First-principles data

crystal, space group, case, measured, functional, remark, result
VNi2S4, Imma, "platinum incorporated on the nickel sublattice (4-fold site), 1 in every 8 substituted", -, v2-sregTM, -, "near-Fermi-level density of states (DOS, window half-width ≈ 0.4 eV) 0.508 states/eV per atom; DOS spin polarization near EF 19.80 %; cell spin magnetic moment 4.436 μ_B; highest spin moment of any atom 1.225 μ_B"
MoNbCr2N4, P3m1, "neutral nitrogen self-interstitial, supercell size: 32 atoms", -, vdW-DF2, doubtful, "near-Fermi-level density of states (DOS, window half-width ≈ 0.4 eV) 0.487 states/eV per atom; DOS spin polarization near EF 0.98 %; cell spin magnetic moment 0.332 μ_B; highest spin moment of any atom 1.589 μ_B"
Al10CuNiMo4, Pmmm, -, -, HSE06, -, "near-Fermi-level density of states (DOS, window half-width ≈ 0.4 eV) 0.257 states/eV per atom"
UPTe, I4/mmm, -, "ordered moment 1.4 μB (UGeTe type, for U)", HSE06, -, "near-Fermi-level density of states (DOS, window half-width ≈ 0.4 eV) 0.351 states/eV per atom; DOS spin polarization near EF 40.10 %; highest spin moment of any atom 1.947 μ_B"
Ni2Pt3Fe7, P2/m, "tungsten incorporated on the iron sublattice (site 4 of 5), 1 in every 14 substituted", -, v2-sregTM, -, "near-Fermi-level density of states (DOS, window half-width ≈ 0.4 eV) 0.768 states/eV per atom; DOS spin polarization near EF -44.18 %; cell spin magnetic moment 38.91 μ_B; highest spin moment of any atom 2.851 μ_B"
HfCr2Al5, C2/m, "neutral Hf-on-Al antisite (next to 8 Al and 4 Hf), 32-atom cell", -, vdW-DF3-opt2, -, "near-Fermi-level density of states (DOS, window half-width ≈ 0.4 eV) 0.685 states/eV per atom"
MnFe2Co4Pd2, P3m1, -, -, r2SCAN, -, "near-Fermi-level density of states (DOS, window half-width ≈ 0.4 eV) 0.778 states/eV per atom; DOS spin polarization near EF -58.14 %; highest spin moment of any atom 3.196 μ_B"
NbFeBa2O6, P4/mmm, -, -, optB88-vdW, not the ground state, "near-Fermi-level density of states (DOS, window half-width ≈ 0.4 eV) 0.227 states/eV per atom; DOS spin polarization near EF -38.59 %; highest spin moment of any atom 3.458 μ_B"
Hf2ZrCr2N5, R-3m, "neutral Hf-on-Cr antisite, 40-atom cell", -, r2SCAN+rVV10, -, "near-Fermi-level density of states (DOS, window half-width ≈ 0.4 eV) 0.291 states/eV per atom; DOS spin polarization near EF 3.09 %; cell spin magnetic moment 18.56 μ_B; highest spin moment of any atom 2.571 μ_B"
BiGa2Sr5, Fmmm, -, -, HISS, -, "near-Fermi-level density of states (DOS, window half-width ≈ 0.4 eV) 0.681 states/eV per atom"
CuPt3Y2, P63/mmc, -, -, BEEF-vdW, -, "near-Fermi-level density of states (DOS, window half-width ≈ 0.4 eV) 0.433 states/eV per atom"
Bi2PtSc6, P31m, "neutral bismuth vacancy, supercell size: 27 atoms", -, OFR2, -, "near-Fermi-level density of states (DOS, window half-width ≈ 0.4 eV) 1.200 states/eV per atom"